Calculated properties

Task: estimate the r2SCAN on r2SCAN+rVV10 geometries result for a free-standing (110) film of 2 cation layers cut from non-polar orthorhombic (Pbcn) Hf0.5Zr0.5O2 (indexed on a 5.0 × 5.7 × 5.2 Å cell, Hf and Zr in alternate planes, bare) (remark: not checked against measurements; the film left that phase as it relaxed, and what it became depends on the search).
Answer: slab energy in excess of the bulk crystal divided by the total area of both surfaces 1.420 J m-2, energy with respect to the bulk monoclinic (P21/c) phase 978.2 meV per cation and absolute electrostatic potential energy difference between the vacuum regions on either side of the slab 0.00 eV